Calculated properties

[r²SCAN + transition-state theory with r²SCAN vibrations] Ta2Si (I4/mcm), 0.2 at.% excess Si (remark: this method missed its lab check on diffusion in compounds; a lower path may exist): E_a(D_f.u., ∥ c, 300 °C) for net transport of whole formula units, non-tracer = 4.48 eV, log10 of the mass-transport (not tracer) diffusion coefficient of whole formula units in cm²/s at 100 °C along the c axis = -65.0, log10 of the mass-transport (not tracer) diffusion coefficient of whole formula units in cm²/s at 300 °C along the c axis = -43.8, log10 of the mass-transport (not tracer) diffusion coefficient of whole formula units in cm²/s at 400 °C along the c axis = -38.0, D_0,c(formula unit), net transport, not tracer = 4e-05 cm²/s, pressure-derived activation volume V_a of the formula-unit mass-transport diffusivity (non-tracer), along [001] = 0.93 atomic volumes
[PBEsol + transition-state theory with r²SCAN vibrations] hafnium monosilicide (Pnma, No. 62), 0.2 atomic percent excess hafnium (remark: the same calculation in r2SCAN missed its lab check on diffusion in compounds; a lower path may exist): E_a(D_f.u., ∥ c, 300 °C) for net transport of whole formula units, non-tracer = 3.84 eV, log10 of the mass-transport (not tracer) diffusion coefficient of whole formula units in cm²/s at 100 °C along the c axis = -54.2, log10 of the mass-transport (not tracer) diffusion coefficient of whole formula units in cm²/s at 300 °C along the c axis = -36.1, log10 of the mass-transport (not tracer) diffusion coefficient of whole formula units in cm²/s at 400 °C along the c axis = -31.1